Calculated properties

r²SCAN with HSE06's shift predicts that glassy 37.9Ga<sub>2</sub>O<sub>3</sub>·23.4ZnO·20.7MgO·17.9SnO<sub>2</sub> (remark: a learned potential made the glass) has a real part of the refractive index at 633 nm of 1.904. r²SCAN gives glassy B<sub>19</sub>C<sub>81</sub> (2.933 g/cm3) (remark: a learned potential made the glass) a static relative permittivity of 14.3. r²SCAN gives melt-quenched amorphous Ca<sub>48</sub>Zr<sub>32</sub>Ti<sub>20</sub> (remark: a learned potential made the glass) a volumetric mass density of 3.085 g/cm3, a ⟨CN⟩ of 12.1, an avg. bond length of 3.484 Å and an energy of formation ΔE<sub>f</sub> of 0.239 eV atom⁻¹. r²SCAN+rVV10 gives amorphous Sb50Se50 (remark: a learned potential made the glass) a volumetric mass density of 5.417 g/cm3, a Young's modulus of elasticity of 21.7 GPa, a ⟨CN⟩ of 2.64 and an energy of formation ΔE<sub>f</sub> of -0.127 eV atom⁻¹. r²SCAN gives melt-quenched amorphous Ni<sub>50</sub>Ti<sub>12</sub>B<sub>38</sub> (remark: a learned potential made the glass) a volumetric mass density of 6.941 g/cm3, a ⟨CN⟩ of 11.4, an avg. bond length of 2.351 Å and an energy of formation ΔE<sub>f</sub> of -0.287 eV atom⁻¹. r²SCAN+rVV10 gives amorphous As13Se56S31 (remark: a learned potential made the glass) a volumetric mass density of 3.623 g/cm3, a Young's modulus of elasticity of 11.1 GPa, a ⟨CN⟩ of 2.13, an avg. bond length of 2.298 Å and an energy of formation ΔE<sub>f</sub> of 0.0560 eV atom⁻¹. r²SCAN+rVV10 predicts that glassy (In<sub>2</sub>O<sub>3</sub>)<sub>0.6</sub>(Ga<sub>2</sub>O<sub>3</sub>)<sub>0.4</sub> (remark: a learned potential made the glass) has a volumetric mass density of 6.334 g/cm3, a Young's modulus of elasticity of 116 GPa, an average coordination number of the cations of 5.26, an avg. bond length of 2.065 Å and an energy of formation ΔE<sub>f</sub> of -1.87 eV atom⁻¹. r²SCAN+rVV10 predicts that amorphous Al64Ge27Y9 oxide (remark: a learned potential made the glass) has a volumetric mass density of 3.888 g/cm3, a Young's modulus of elasticity of 133 GPa, an average coordination number of the cations of 4.84, an avg. bond length of 1.877 Å and an energy of formation ΔE<sub>f</sub> of -2.84 eV atom⁻¹. r²SCAN predicts that glassy 32Al<sub>2</sub>O<sub>3</sub>·41.9SiO<sub>2</sub>·17.4La<sub>2</sub>O<sub>3</sub>·8.7Y<sub>2</sub>O<sub>3</sub> (remark: a learned potential made the glass) has a per-atom formation energy of -3.298 eV atom⁻¹. r²SCAN gives glassy Si<sub>16</sub>C<sub>26</sub>O<sub>10</sub>H<sub>48</sub> (2.254 g/cm3) (remark: a learned potential made the glass) a static relative permittivity of 5.29. r²SCAN+rVV10 gives glassy 18.3Ta<sub>2</sub>O<sub>5</sub>·36.7TiO<sub>2</sub>·20.1SiO<sub>2</sub>·24.9TeO<sub>2</sub> (remark: a learned potential made the glass) a volumetric mass density of 5.176 g/cm3, a Young's modulus of elasticity of 72.6 GPa, an average coordination number of the cations of 4.90, an avg. bond length of 1.888 Å and an energy of formation ΔE<sub>f</sub> of -2.70 eV atom⁻¹. r²SCAN with HSE06's shift gives glassy Si<sub>0.79</sub>B<sub>0.21</sub>O<sub>1.378</sub>N<sub>0.345</sub> (remark: a learned potential made the glass) a calculated Tauc gap energy E<sub>T</sub> of 5.73 eV and a real part of the refractive index at 633 nm of 1.557. r²SCAN+rVV10 predicts that amorphous B39C27N25Si9 at 2.961 g/cm³ (remark: a learned potential made the glass) has a Young's modulus of elasticity of 392 GPa, a ⟨CN⟩ of 3.77, an avg. bond length of 1.622 Å, an energy of formation ΔE<sub>f</sub> of -0.234 eV atom⁻¹ and a hydrostatic stress (compression positive) of 8.3 GPa. r²SCAN predicts that glassy Si<sub>0.75</sub>Y<sub>0.25</sub>O<sub>1.25</sub>N<sub>0.417</sub> (remark: a learned potential made the glass) has a static relative permittivity of 9.05. r²SCAN with HSE06's shift gives glassy 45.5Ta<sub>2</sub>O<sub>5</sub>·36.4La<sub>2</sub>O<sub>3</sub>·18.2HfO<sub>2</sub> (remark: a learned potential made the glass) a calculated Tauc gap energy E<sub>T</sub> of 4.98 eV and a real part of the refractive index at 633 nm of 2.053. r²SCAN gives amorphous Fe69Ni17P14 (remark: a learned potential made the glass) a volumetric mass density of 7.478 g/cm3, a ⟨CN⟩ of 12.4, an avg. bond length of 2.550 Å and an energy of formation ΔE<sub>f</sub> of -0.0697 eV atom⁻¹. r²SCAN with HSE06's shift predicts that glassy Ge<sub>36</sub>Te<sub>14</sub>S<sub>50</sub> (remark: a learned potential made the glass) has a real part of the refractive index at 1550 nm of 2.565. r²SCAN predicts that glassy Ta<sub>0.45</sub>Si<sub>0.35</sub>Y<sub>0.2</sub>O<sub>1.062</sub>N<sub>0.708</sub> (remark: a learned potential made the glass) has a per-atom formation energy of -2.276 eV atom⁻¹. r²SCAN with HSE06's shift predicts that glassy Ge<sub>21</sub>Sb<sub>25</sub>Se<sub>54</sub> (remark: a learned potential made the glass; this method failed a lab check: Tauc gap, between like materials) has a calculated Tauc gap energy E<sub>T</sub> of 1.18 eV. r²SCAN with HSE06's shift gives glassy Ge<sub>32</sub>As<sub>16</sub>Se<sub>52</sub> (remark: a learned potential made the glass; this method failed a lab check: Tauc gap, between like materials) a calculated Tauc gap energy E<sub>T</sub> of 1.20 eV. HSE gives glassy Ta<sub>0.37</sub>Si<sub>0.35</sub>La<sub>0.28</sub>O<sub>1.591</sub>N<sub>0.303</sub> (remark: a learned potential made the glass) a calculated E<sub>g</sub> including tail states of 4.15 eV. r²SCAN with HSE06's shift gives amorphous Ge25Sb20Te41Se14 (remark: a learned potential made the glass) a real part of the refractive index at 1550 nm of 4.538. r²SCAN+rVV10 gives glassy Ge<sub>11</sub>Se<sub>89</sub> (remark: a learned potential made the glass) a volumetric mass density of 4.193 g/cm3, a Young's modulus of elasticity of 11.1 GPa, a ⟨CN⟩ of 2.22, an avg. bond length of 2.368 Å and an energy of formation ΔE<sub>f</sub> of -0.0102 eV atom⁻¹. HSE gives amorphous Si43Ta37La20 oxynitride with 40% N (remark: a learned potential made the glass) a calculated E<sub>g</sub> including tail states of 3.44 eV.